[B2GP-PLYP-D3(BJ)//ωB97X-D3(BJ)] InH(NH2) → In(NH2) + H (gas phase) (remark: not checked against measurements): bond dissociation energy at 0 K = 0.92 eV
[ωB97M-V//ωB97X-D3(BJ)] the gas-phase dissociation SiHClI2 → SiHI2 + Cl (remark: not checked against measurements): bond dissociation energy at 0 K = 4.53 eV
[B2GP-PLYP-D3(BJ)//ωB97X-D3(BJ)] the gas-phase dissociation SOF3 → SOF2 + F (remark: not checked against measurements): bond dissociation energy at 0 K = 0.87 eV
[r²SCAN-D4//ωB97X-D3(BJ)] gas-phase dissociation IrCp(PF3) → Ir(PF3) + Cp (remark: not checked against measurements; a ground state's spin is unsure): bond dissociation energy at 0 K = 3.29 eV
[CCSD(T)//ωB97X-D3(BJ)] reaction BS(g) → B(g) + S(g) (remark: not checked against measurements): bond dissociation energy at 0 K = 5.64 eV
[B2GP-PLYP-D3(BJ)//ωB97X-D3(BJ)] gas-phase dissociation Te(NMe2)(OH) → Te(NMe2) + OH (remark: not checked against measurements): bond dissociation energy at 0 K = 2.67 eV
[r²SCAN-D4//ωB97X-D3(BJ)] BF2Cl → BF2 + Cl (gas phase) (remark: not checked against measurements): bond dissociation energy at 0 K = 5.12 eV
[B2GP-PLYP-D3(BJ)//ωB97X-D3(BJ)] TaH2Cl2 → TaH2Cl + Cl (gas phase) (remark: not checked against measurements): bond dissociation energy at 0 K = 5.08 eV
[ωB97M-V//ωB97X-D3(BJ)] the gas-phase dissociation triaz → (CH3)2CHNNN + iPr, parent molecule: the neutral radical of the 1,3-diisopropyltriazenido ligand (remark: not checked against measurements): bond dissociation energy at 0 K = 0.69 eV
[r²SCAN-D4//ωB97X-D3(BJ)] the gas-phase dissociation SbH2Ph → SbHPh + H (remark: not checked against measurements): bond dissociation energy at 0 K = 2.62 eV
[ωB97M-V//ωB97X-D3(BJ)] gas-phase dissociation Mo(O)EtCl → Mo(O)Et + Cl (remark: not checked against measurements; a ground state's spin is unsure): bond dissociation energy at 0 K = 4.70 eV
[r²SCAN-D4//ωB97X-D3(BJ)] InCl(NH2) → In(NH2) + Cl (gas phase) (remark: not checked against measurements): bond dissociation energy at 0 K = 2.47 eV
[ωB97M-V//ωB97X-D3(BJ)] gas-phase dissociation [Al(NMe2)3]2 → Al(NMe2)3 + Al(NMe2)3 (remark: not checked against measurements): bond dissociation energy at 0 K = 2.07 eV
[CCSD(T)//ωB97X-D3(BJ)] gas-phase dissociation InH2(NMe2) → InH(NMe2) + H (remark: not checked against measurements): bond dissociation energy at 0 K = 3.07 eV
[PBE0-D3(BJ)//ωB97X-D3(BJ)] CF2I2 → CFI2 + F (gas phase) (remark: not checked against measurements): bond dissociation energy at 0 K = 4.58 eV
[B2GP-PLYP-D3(BJ)//ωB97X-D3(BJ)] reaction TeF(g) → Te(g) + F(g) (remark: not checked against measurements): bond dissociation energy at 0 K = 3.43 eV
[CCSD(T)//ωB97X-D3(BJ)] CFBr → CF + Br (gas phase) (remark: not checked against measurements): bond dissociation energy at 0 K = 2.65 eV
[PBE0-D3(BJ)//ωB97X-D3(BJ)] W(N2)(g) dissociating to W(g) and N2(g) (remark: not checked against measurements; includes a large, rough spin-orbit shift; a ground state's spin is unsure): bond dissociation energy at 0 K = 0.53 eV
[B2GP-PLYP-D3(BJ)//ωB97X-D3(BJ)] dissociation of gaseous HfF(NH2) into HfF and NH2 (remark: not checked against measurements; the spin-orbit correction may lower a closed shell slightly too much): bond dissociation energy at 0 K = 4.43 eV
[PBE0-D3(BJ)//ωB97X-D3(BJ)] MgClI → MgI + Cl (gas phase) (remark: not checked against measurements): bond dissociation energy at 0 K = 4.57 eV
[ωB97M-V//ωB97X-D3(BJ)] gas-phase dissociation BH(NEtMe) → BH + NEtMe (remark: not checked against measurements): bond dissociation energy at 0 K = 4.53 eV
[CCSD(T)//ωB97X-D3(BJ)] dissociation of gaseous IrF(CO)2 into IrF(CO) and CO (remark: not checked against measurements; includes a large, rough spin-orbit shift): bond dissociation energy at 0 K = 2.56 eV
[PBE0-D3(BJ)//ωB97X-D3(BJ)] the gas-phase dissociation C2H3F → C2H3 + F, parent molecule: fluoroethylene (remark: not checked against measurements): bond dissociation energy at 0 K = 5.24 eV
[PBE0-D3(BJ)//ωB97X-D3(BJ)] dissociation of gaseous PtO(OH)2 into PtO(OH) and OH (remark: not checked against measurements): bond dissociation energy at 0 K = 2.21 eV